Simulation summary

According to HSE06, Na2MnSnSe4 in I-4 has a calculated Eg of 2.34 eV.